Relaxed structures from a DFT study of interstitial Li at the As core of the Lomer edge dislocation in GaAs (F-43m)

They can include metastable forms and reference structures, such as a clean host or a free molecule. Learned potentials proposed many of the starting structures, and made any amorphous part.

The defect in the dipole's cell (As280Ga280Li, charge +1), relaxed in r2SCAN:
561
Lattice="19.9079 -20.1493 -2.0116 19.9108 20.1493 1.9971 0 0 16.0337" pbc="T T T"
Ga 28.412 -6.377 -0.057
Ga 32.634 -6.37 -0.055
Ga 19.946 -18.005 -0.008
As 22.04 -16.568 -0.009
As 18.071 -16.513 -0.008
Ga 20.432 -12.253 -0.009
Ga 24.418 -12.294 -0.011
Ga 16.542 -12.141 -0.007
Ga 12.63 -11.976 -0.005
As 26.505 -10.895 -0.022
As 18.528 -10.754 -0.007
As 22.447 -10.815 -0.011
As 10.615 -10.672 -0.004
As 14.637 -10.677 -0.006
Ga 8.634 -6.674 -0.003
Ga 12.597 -6.674 -0.006
Ga 16.494 -6.564 -0.006
Ga 20.36 -6.477 -0.009
Ga 24.361 -6.472 -0.017
As 10.615 -5.36 -0.004
As 6.729 -5.223 -0.004
As 14.502 -5.223 -0.005
As 18.352 -5.037 -0.008
As 22.311 -5.027 -0.01
As 26.334 -4.965 -0.015
As 34.717 -4.966 -0.017
As 30.523 -4.826 -0.042
Ga 9.399 -1.238 -0.005
Ga 11.833 -1.239 -0.004
Ga 5.553 -0.824 -0.002
Ga 15.678 -0.824 -0.007
Ga 1.54 -0.744 -0.001
Ga 19.691 -0.744 -0.008
Ga 23.725 -0.695 -0.011
Ga 37.326 -0.695 -0.016
Ga 27.817 -0.607 -0.013
Ga 33.234 -0.607 -0.015
As 19.554 -19.405 1.997
Ga 18.287 -15.096 1.997
Ga 22.25 -15.146 1.996
As 20.324 -13.675 1.996
As 24.341 -13.742 1.995
As 16.475 -13.518 1.998
Ga 18.525 -9.362 1.997
Ga 22.44 -9.374 1.995
Ga 26.434 -9.442 1.994
Ga 10.615 -9.33 2
Ga 14.624 -9.332 1.998
As 8.607 -8.015 2.001
As 12.623 -8.015 1.999
As 16.576 -7.932 1.998
As 20.465 -7.9 1.996
As 24.448 -7.927 1.994
As 28.467 -7.892 1.993
Li 30.525 -6.411 1.991
Ga 10.615 -4.029 2
Ga 6.846 -3.864 2.001
Ga 14.385 -3.864 1.999
Ga 18.158 -3.626 1.996
Ga 22.125 -3.597 1.995
Ga 26.211 -3.512 1.994
Ga 34.84 -3.512 1.991
Ga 30.524 -3.302 1.992
As 8.791 -2.51 2
As 12.44 -2.512 2
As 5.121 -2.215 2.002
As 16.109 -2.214 1.997
As 20.047 -2.149 1.996
As 24.054 -2.116 1.995
As 36.996 -2.115 1.99
As 28.214 -2.013 1.993
As 32.835 -2.014 1.991
Ga 8.18 1.906 2.002
Ga 13.052 1.906 1.998
Ga 4.05 2.095 2.003
Ga 17.183 2.095 1.996
Ga 21.194 2.144 1.996
Ga 25.131 2.208 1.995
Ga 35.921 2.209 1.99
Ga 28.793 2.687 1.993
Ga 32.259 2.688 1.992
As 10.616 3.102 1.999
As 6.237 3.464 2.001
As 14.995 3.464 1.998
As 19.1 3.581 1.996
As 23.069 3.636 1.996
As 26.77 3.935 1.994
As 34.282 3.936 1.991
As 30.526 4.282 1.993
Ga 8.596 7.705 2.001
Ga 12.637 7.705 1.999
Ga 16.724 7.855 1.996
Ga 20.71 7.896 1.996
Ga 24.6 8.008 1.995
Ga 28.512 8.173 1.994
As 10.617 9.234 1.99
As 14.636 9.253 1.988
As 18.695 9.333 1.996
As 22.613 9.395 1.995
As 26.504 9.472 1.994
Ga 24.647 13.585 1.994
Ga 16.782 13.675 1.992
Ga 20.781 13.671 1.996
As 18.831 15.122 1.997
As 22.789 15.112 1.996
Ga 19.947 -18.004 4.002
As 22.041 -16.568 4
As 18.071 -16.512 4.001
Ga 20.432 -12.253 4.001
Ga 24.418 -12.294 4.001
Ga 16.542 -12.141 4.002
Ga 12.63 -11.976 4.003
As 26.505 -10.895 4.009
As 18.529 -10.754 4.002
As 22.447 -10.815 4
As 10.615 -10.672 4.004
As 14.637 -10.676 4.002
Ga 8.634 -6.675 4.005
Ga 12.597 -6.674 4.003
Ga 16.494 -6.564 4.002
Ga 20.36 -6.477 4.001
Ga 24.361 -6.473 4.005
Ga 28.414 -6.373 4.04
Ga 32.637 -6.374 4.041
As 10.615 -5.36 4.004
As 6.729 -5.223 4.005
As 14.502 -5.223 4.003
As 18.352 -5.037 4.001
As 22.311 -5.027 4
As 26.333 -4.965 4.002
As 34.717 -4.965 4
As 30.525 -4.827 4.026
Ga 9.399 -1.238 4.004
Ga 11.833 -1.239 4.004
Ga 5.553 -0.824 4.007
Ga 15.678 -0.824 4.002
Ga 1.54 -0.744 4.008
Ga 19.691 -0.744 4.001
Ga 23.725 -0.696 4.001
Ga 37.325 -0.695 3.996
Ga 27.817 -0.607 4
Ga 33.234 -0.607 3.998
As 7.748 0.528 4.006
As 13.482 0.528 4.002
As 3.676 0.692 4.008
As 17.555 0.693 4
As 21.586 0.743 4
As 25.621 0.818 4
As 35.43 0.819 3.995
As 29.283 1.35 3.998
As 31.769 1.351 3.997
Ga 10.617 4.623 4.004
Ga 6.396 4.903 4.006
Ga 14.836 4.903 4.002
Ga 18.891 5.003 4.001
Ga 22.855 5.052 4
Ga 26.681 5.308 3.998
Ga 34.371 5.309 3.996
Ga 30.526 5.582 3.997
As 8.579 6.206 4.005
As 12.653 6.206 4.003
As 16.799 6.406 4.002
As 20.817 6.474 4.001
As 24.666 6.631 3.999
As 28.516 6.839 3.998
As 32.535 6.84 3.996
Ga 10.619 10.701 4.006
Ga 14.708 10.708 4.002
Ga 18.702 10.774 4.002
Ga 22.617 10.788 3.999
Ga 26.517 10.817 3.999
As 16.694 12.221 4.003
As 20.676 12.249 4.001
As 24.566 12.217 3.999
As 12.676 12.259 4.004
Ga 22.984 16.523 4
Ga 19.017 16.553 4.002
As 21.095 18 4
As 19.555 -19.405 6.006
Ga 18.287 -15.096 6.005
Ga 22.252 -15.145 6.005
As 20.325 -13.675 6.005
As 24.342 -13.742 6.005
As 16.475 -13.518 6.006
Ga 18.525 -9.361 6.006
Ga 22.445 -9.37 6.005
Ga 26.486 -9.398 6.009
Ga 10.615 -9.33 6.008
Ga 14.624 -9.331 6.006
As 8.607 -8.015 6.009
As 12.623 -8.015 6.007
As 16.576 -7.932 6.006
As 20.466 -7.9 6.005
As 24.456 -7.931 6.006
As 28.505 -7.883 6.015
Ga 10.615 -4.029 6.008
Ga 6.846 -3.864 6.009
Ga 14.385 -3.864 6.008
Ga 18.158 -3.626 6.005
Ga 22.125 -3.596 6.006
Ga 26.211 -3.512 6.013
Ga 34.84 -3.513 6.011
Ga 30.525 -3.314 6.048
As 8.791 -2.511 6.008
As 12.44 -2.512 6.008
As 5.121 -2.215 6.011
As 16.109 -2.214 6.006
As 20.047 -2.149 6.005
As 24.054 -2.115 6.005
As 36.996 -2.115 6.001
As 28.217 -2.016 6.003
As 32.834 -2.016 6.001
Ga 8.18 1.906 6.01
Ga 13.052 1.906 6.007
Ga 4.05 2.095 6.012
Ga 17.182 2.095 6.005
Ga 21.194 2.145 6.005
Ga 25.13 2.208 6.005
Ga 35.922 2.209 5.999
Ga 28.793 2.687 6.003
Ga 32.259 2.687 6.002
As 10.616 3.102 6.009
As 6.237 3.464 6.011
As 14.995 3.464 6.007
As 19.1 3.581 6.006
As 23.069 3.636 6.005
As 26.77 3.935 6.002
As 34.282 3.936 6
As 30.526 4.282 6.002
Ga 8.595 7.705 6.008
Ga 12.638 7.704 6.008
Ga 16.723 7.855 6.008
Ga 20.71 7.896 6.005
Ga 24.6 8.008 6.003
Ga 28.512 8.173 6.002
As 10.617 9.232 6.019
As 14.636 9.254 6.017
As 18.694 9.333 6.008
As 22.613 9.395 6.004
As 26.504 9.472 6.003
Ga 24.648 13.585 6.003
Ga 16.782 13.676 6.014
Ga 20.781 13.671 6.006
As 18.831 15.122 6.006
As 22.789 15.112 6.005
Ga 19.948 -18.004 8.009
As 22.041 -16.568 8.009
As 18.072 -16.513 8.009
Ga 20.434 -12.252 8.009
Ga 24.424 -12.287 8.008
Ga 16.542 -12.14 8.01
Ga 12.63 -11.975 8.012
As 26.507 -10.888 8.009
As 18.529 -10.754 8.01
As 22.449 -10.815 8.008
As 10.615 -10.672 8.012
As 14.637 -10.676 8.011
Ga 8.634 -6.674 8.014
Ga 12.597 -6.673 8.011
Ga 16.495 -6.564 8.011
Ga 20.362 -6.476 8.009
Ga 24.37 -6.468 8.009
Ga 28.46 -6.372 8.013
Ga 32.59 -6.373 8.013
As 10.615 -5.36 8.012
As 6.728 -5.223 8.013
As 14.502 -5.223 8.012
As 18.352 -5.037 8.009
As 22.314 -5.028 8.009
As 26.351 -4.974 8.009
As 34.699 -4.974 8.008
As 30.525 -4.855 8.011
Ga 9.399 -1.238 8.012
Ga 11.832 -1.239 8.013
Ga 5.553 -0.824 8.015
Ga 15.677 -0.823 8.01
Ga 1.541 -0.743 8.016
Ga 19.69 -0.743 8.009
Ga 23.724 -0.695 8.009
Ga 37.326 -0.695 8.005
Ga 27.817 -0.611 8.011
Ga 33.234 -0.611 8.009
As 7.749 0.528 8.015
As 13.482 0.528 8.011
As 3.676 0.693 8.016
As 17.554 0.693 8.009
As 21.585 0.744 8.009
As 25.621 0.817 8.008
As 35.43 0.818 8.003
As 29.283 1.348 8.006
As 31.77 1.349 8.006
Ga 10.616 4.627 8.013
Ga 6.398 4.906 8.015
Ga 14.835 4.905 8.011
Ga 18.889 5.004 8.01
Ga 22.854 5.052 8.009
Ga 26.681 5.308 8.007
Ga 34.371 5.309 8.004
Ga 30.526 5.582 8.006
As 8.58 6.209 8.015
As 12.653 6.209 8.014
As 16.798 6.407 8.013
As 20.816 6.474 8.01
As 24.666 6.631 8.007
As 28.516 6.839 8.006
As 32.536 6.84 8.005
Ga 10.617 10.743 8.018
Ga 14.656 10.751 8.018
Ga 18.697 10.778 8.012
Ga 22.616 10.788 8.008
Ga 26.517 10.817 8.007
As 16.686 12.217 8.015
As 20.675 12.249 8.01
As 24.566 12.217 8.007
As 12.637 12.266 8.027
Ga 22.984 16.523 8.009
Ga 19.017 16.553 8.012
As 21.095 18 8.009
As 19.555 -19.405 10.013
Ga 18.288 -15.096 10.013
Ga 22.253 -15.144 10.012
As 20.325 -13.675 10.013
As 24.343 -13.74 10.011
As 16.475 -13.518 10.015
Ga 18.526 -9.361 10.014
Ga 22.448 -9.368 10.012
Ga 26.494 -9.395 10.011
Ga 30.525 -9.401 10.01
Ga 10.615 -9.33 10.017
Ga 14.625 -9.331 10.015
As 8.607 -8.015 10.018
As 12.623 -8.015 10.016
As 16.576 -7.932 10.015
As 20.467 -7.9 10.013
As 24.459 -7.93 10.011
As 28.509 -7.876 10.01
Ga 10.615 -4.029 10.017
Ga 6.846 -3.864 10.017
Ga 14.385 -3.864 10.016
Ga 18.158 -3.625 10.013
Ga 22.126 -3.595 10.012
Ga 26.215 -3.513 10.01
Ga 34.836 -3.514 10.009
Ga 30.526 -3.347 10.008
As 8.791 -2.511 10.017
As 12.44 -2.512 10.017
As 5.121 -2.215 10.019
As 16.109 -2.214 10.014
As 20.046 -2.149 10.013
As 24.055 -2.116 10.012
As 36.995 -2.116 10.007
As 28.221 -2.021 10.01
As 32.83 -2.021 10.008
Ga 8.181 1.908 10.019
Ga 13.051 1.908 10.015
Ga 4.051 2.096 10.02
Ga 17.181 2.096 10.013
Ga 21.193 2.145 10.013
Ga 25.13 2.208 10.012
Ga 35.922 2.209 10.006
Ga 28.793 2.687 10.01
Ga 32.259 2.687 10.009
As 10.616 3.104 10.017
As 6.238 3.465 10.019
As 14.994 3.465 10.016
As 19.099 3.582 10.014
As 23.069 3.636 10.013
As 26.77 3.935 10.011
As 34.282 3.935 10.008
As 30.526 4.282 10.01
Ga 8.597 7.714 10.018
Ga 12.637 7.714 10.017
Ga 16.717 7.861 10.016
Ga 20.708 7.897 10.014
Ga 24.599 8.008 10.012
Ga 28.511 8.173 10.01
As 10.617 9.241 10.02
As 14.634 9.261 10.018
As 18.692 9.334 10.016
As 22.612 9.395 10.012
As 26.504 9.472 10.011
Ga 24.647 13.585 10.012
Ga 16.773 13.681 10.018
Ga 20.779 13.672 10.014
As 18.828 15.122 10.015
As 22.789 15.111 10.013
Ga 19.948 -18.004 12.017
As 22.041 -16.568 12.016
As 18.072 -16.512 12.017
Ga 20.434 -12.252 12.017
Ga 24.424 -12.287 12.014
Ga 16.542 -12.141 12.018
Ga 12.63 -11.976 12.02
As 26.507 -10.888 12.012
As 18.529 -10.754 12.018
As 22.449 -10.815 12.015
As 10.615 -10.672 12.021
As 14.637 -10.676 12.019
Ga 8.634 -6.674 12.022
Ga 12.597 -6.674 12.02
Ga 16.495 -6.564 12.019
Ga 20.362 -6.476 12.016
Ga 24.37 -6.468 12.012
Ga 28.46 -6.371 12.006
Ga 32.59 -6.373 12.007
As 10.615 -5.36 12.021
As 6.728 -5.223 12.022
As 14.502 -5.224 12.02
As 18.352 -5.037 12.017
As 22.314 -5.028 12.016
As 26.35 -4.974 12.012
As 34.699 -4.974 12.01
As 30.525 -4.855 12.006
Ga 9.399 -1.238 12.021
Ga 11.833 -1.238 12.021
Ga 5.553 -0.824 12.023
Ga 15.677 -0.823 12.018
Ga 1.541 -0.743 12.024
Ga 19.69 -0.743 12.017
Ga 23.724 -0.695 12.014
Ga 37.326 -0.695 12.01
Ga 27.817 -0.611 12.009
Ga 33.235 -0.61 12.007
As 7.749 0.528 12.023
As 13.481 0.529 12.019
As 3.677 0.693 12.024
As 17.554 0.693 12.017
As 21.585 0.744 12.016
As 25.621 0.817 12.016
As 35.431 0.819 12.01
As 29.283 1.348 12.014
As 31.77 1.349 12.013
Ga 10.616 4.629 12.021
Ga 6.399 4.907 12.023
Ga 14.834 4.907 12.019
Ga 18.888 5.005 12.018
Ga 22.854 5.052 12.017
Ga 26.681 5.308 12.015
Ga 34.371 5.309 12.012
Ga 30.526 5.582 12.013
As 8.58 6.211 12.022
As 12.652 6.211 12.02
As 16.798 6.409 12.019
As 20.816 6.474 12.018
As 24.666 6.631 12.016
As 28.516 6.839 12.015
As 32.536 6.84 12.013
Ga 14.648 10.754 12.02
Ga 18.694 10.78 12.019
Ga 22.615 10.789 12.016
Ga 26.517 10.817 12.015
As 16.682 12.218 12.02
As 20.674 12.249 12.018
As 24.565 12.217 12.016
As 12.633 12.273 12.021
Ga 22.984 16.523 12.017
Ga 19.016 16.554 12.019
As 21.095 18.001 12.017
As 19.554 -19.405 14.021
Ga 18.287 -15.096 14.021
Ga 22.252 -15.145 14.02
As 20.325 -13.675 14.02
As 24.342 -13.742 14.017
As 16.475 -13.518 14.023
Ga 18.525 -9.361 14.022
Ga 22.445 -9.37 14.018
Ga 26.486 -9.398 14.012
Ga 10.615 -9.33 14.025
Ga 14.624 -9.332 14.023
As 8.607 -8.015 14.026
As 12.623 -8.015 14.024
As 16.576 -7.932 14.023
As 20.466 -7.9 14.02
As 24.456 -7.931 14.016
As 28.506 -7.884 14.002
Ga 10.615 -4.029 14.025
Ga 6.846 -3.864 14.026
Ga 14.385 -3.864 14.024
Ga 18.157 -3.626 14.021
Ga 22.125 -3.596 14.018
Ga 26.211 -3.512 14.009
Ga 34.84 -3.513 14.007
Ga 30.525 -3.313 13.968
As 8.791 -2.511 14.025
As 12.44 -2.512 14.025
As 5.121 -2.215 14.027
As 16.109 -2.214 14.022
As 20.046 -2.149 14.021
As 24.054 -2.115 14.018
As 36.996 -2.115 14.014
As 28.217 -2.016 14.017
As 32.834 -2.016 14.015
Ga 8.18 1.907 14.027
Ga 13.051 1.908 14.023
Ga 4.051 2.096 14.028
Ga 17.181 2.096 14.021
Ga 21.193 2.145 14.02
Ga 25.13 2.208 14.019
Ga 35.922 2.209 14.014
Ga 28.793 2.687 14.017
Ga 32.259 2.687 14.016
As 10.616 3.104 14.025
As 6.238 3.465 14.026
As 14.994 3.465 14.023
As 19.099 3.581 14.022
As 23.069 3.636 14.021
As 26.77 3.935 14.019
As 34.282 3.936 14.016
As 30.526 4.282 14.017
Ga 8.597 7.714 14.025
Ga 12.637 7.714 14.024
Ga 16.717 7.862 14.022
Ga 20.708 7.897 14.021
Ga 24.599 8.008 14.02
Ga 28.511 8.173 14.019
As 10.617 9.24 14.023
As 14.634 9.261 14.022
As 18.693 9.334 14.022
As 22.612 9.395 14.02
As 26.504 9.472 14.02
Ga 24.647 13.585 14.02
Ga 16.773 13.681 14.021
Ga 20.779 13.673 14.021
As 18.828 15.122 14.022
As 22.789 15.111 14.021
As 7.748 0.528 16.031
As 13.482 0.528 16.027
As 3.676 0.692 16.033
As 17.555 0.693 16.025
As 21.586 0.744 16.025
As 25.621 0.818 16.024
As 35.43 0.819 16.018
As 29.283 1.35 16.022
As 31.769 1.351 16.021
Ga 10.616 4.627 16.029
Ga 6.398 4.906 16.031
Ga 14.835 4.905 16.027
Ga 18.89 5.004 16.026
Ga 22.854 5.052 16.025
Ga 26.681 5.308 16.023
Ga 34.371 5.309 16.021
Ga 30.526 5.582 16.022
As 8.58 6.209 16.028
As 12.653 6.209 16.027
As 16.799 6.407 16.025
As 20.816 6.474 16.025
As 24.666 6.631 16.024
As 28.516 6.839 16.023
As 32.536 6.84 16.021
Ga 10.619 10.742 16.024
Ga 14.655 10.752 16.022
Ga 18.697 10.778 16.025
Ga 22.616 10.788 16.024
Ga 26.517 10.817 16.024
As 16.686 12.217 16.024
As 20.675 12.249 16.025
As 24.566 12.217 16.024
As 12.636 12.267 16.017
Ga 22.984 16.523 16.025
Ga 19.017 16.554 16.025
As 21.095 18 16.025
